Simulation summary

LiNb3O5F6 (C2/c), (001) surface by r2SCAN => surface energy σ 0.2 J/m²
SrLaZrTaO4N2 (P21, no. 4) by HSE06 (remark: without LO-TO splitting) => highest optical phonon frequency at Γ 904 cm^-1
ThPbSb (thorium lead antimonide) (P4/nmm, no. 129) by r²SCAN+rVV10 => atomic volume 30 Å^3/atom
In4Te2S (Pnnm, no. 58) by r²SCAN+rVV10 => enthalpy of formation -0.4 eV atom⁻¹
Cu2ScO4 (copper scandium oxide) (C2/c, no. 15) by r²SCAN+U => net spin moment 0.0 μ_B/atom
Ta4WPd3Se (P4/nmm) by a calculation of the electrons' pair interaction (RPA screening on LDA's bands, with Morel-Anderson retardation) => Coulomb pseudopotential μ* for a phonon energy of 25 meV 0.08
Cd2SiTe4 (Pc) by r²SCAN+rVV10 => atomic volume 32 Å^3/atom
PbTe (lead monotelluride) (P63/mmc, no. 194) by r2SCAN => enthalpy of formation -0.5 eV atom⁻¹; vs experiment: PbTe (Fm-3m): formation enthalpy -70.7 kJ/mol (298 K)
Zn2CoO3 (zinc cobalt oxide) (Imm2, no. 44), temperature: 300 by Boltzmann equation in r²SCAN (remark: without scattering by spins) => κl,avg at room temperature (r²SCAN) 47.8 W/m-K, κ_lat along the lowest-conductivity axis (T = 300 K, BTE, r²SCAN) 46.36 W/m-K, κph anisotropy ratio (max/min, 300 K, r2SCAN-BTE) 1.08
AlB2-type MgB2 (P6/mmm) by anisotropic Eliashberg theory in r²SCAN => superconducting transition temperature from anisotropic Eliashberg theory with the r2SCAN functional 38.6 K; vs experiment: superconducting temperature 39 K (natural boron isotope mixture)
Ba2LaAs2Cl (Pmmn, no. 59) by HSE06 => theoretical band gap Eg 0.9 eV
D1a WNi4 by r2SCAN => net spin moment 0.0 μ_B/atom
Mg2Ti3O8 (magnesium titanium oxide) (P-1, no. 2), (201)-oriented surface by r2SCAN => surface energy σ 1.2 J/m²
As2Te2Se (R-3m), temperature: 600, bands: hse06, carriers: holes, doping: 19 by phonons at Γ and the response to a field (r²SCAN+rVV10) => zero-frequency dielectric constant ε(0) given to AMSET 218.8, effective polar-mode energy Epo 22 meV
Na2AgCu3O6 (sodium silver copper oxide) (C2/m, no. 12) by r²SCAN+U => enthalpy of formation -0.9 eV atom⁻¹
LiCu2VS4 (lithium copper vanadium sulfide) (P222, no. 16) by HSE06 => theoretical band gap Eg 2.0 eV
YIn2SbO7 (Imma, no. 74) by r2SCAN => enthalpy of formation -2.2 eV atom⁻¹
ReMn2B (rhenium manganese boride) (Cmcm, no. 63), (113)-oriented surface by r2SCAN => surface energy σ 3.0 J/m²
LiAl2NbN4 (lithium aluminum niobium nitride) (P21, no. 4) by r2SCAN => volumetric mass density 3.84 g/cm^3, E_hull (compound itself excluded from the hull) 54 meV per atom, atomisation energy per atom 5.63 eV atom⁻¹
Mo2Tc2C (R-3m) by r2SCAN => atomic volume 13 Å^3/atom
Ba3Ti2O7 (barium titanium oxide) (Fmm2, no. 42) by r²SCAN, of the electrons alone, at long wavelengths => birefringence magnitude 0.044, n 2.209
Rb2Sn2O3 (rubidium tin oxide) (R-3m, no. 166) by r2SCAN => compression modulus 29 GPa
Cu4MoO5 (I-4) by r²SCAN+rVV10 => volumetric mass density 5.50 g/cm^3, E_hull (compound itself excluded from the hull) 86 meV per atom, atomisation energy per atom 4.77 eV atom⁻¹
Mg2ZrAlB8 (P6/mmm) by r2SCAN => ρph(300 K) along the best-conducting direction (r2SCAN, SOC-corrected where applicable) 5.12 uOhm cm
MgAl3B8 (magnesium aluminum boride) (P6/mmm, no. 191) by Meep, on r²SCAN => dense-line contrast of the mask 96.6 %, mask ΔBF between two pitches 5.3 nm
Cs6Cu2Si2Te7Se (Pm, no. 6) by DD-r²SCANH with spin-orbit coupling => theoretical band gap Eg 2.9 eV
LaNb3S6 (lanthanum niobium sulfide) (P6322, no. 182) by r²SCAN+rVV10 => rigidity modulus 50 GPa, Young's modulus (Y) 126 GPa
Fe3Rh intermetallic (I4/mmm, no. 139), (100)-oriented surface by r2SCAN => surface energy σ 2.5 J/m²
KNaCl2 (R-3m), (21-34) surface by r²SCAN+rVV10 => surface energy σ 0.3 J/m²
beta-NaFeO2-type zinc germanium dinitride, temperature: 300 by r2SCAN => largest principal value of the r2SCAN BTE lattice thermal conductivity tensor at room temperature 68.74 W/m-K, isotopically pure average lattice thermal conductivity at room temperature (r2SCAN, BTE) 70.27 W/m-K, four-phonon contribution to the total scattering rate of heat-carrying phonons at room temperature (BTE, r2SCAN) 4.0 %, phonon mean free path at which the normalized cumulative κL reaches 0.5 (BTE with r2SCAN, T = 300 K) 464.3 nm, lattice thermal conductivity along the a axis at room temperature from the Boltzmann transport equation with r2SCAN 62.58 W/m-K, lattice contribution to the thermal conductivity along b at room temperature (Boltzmann transport, r2SCAN meta-GGA) 64.15 W/m-K
IrBO3 (P6322, no. 182) by HSE06 => net spin moment 0.0 μ_B/atom
BaWO3F2 (Pbcm, no. 57) by r2SCAN => net spin moment 0.0 μ_B/atom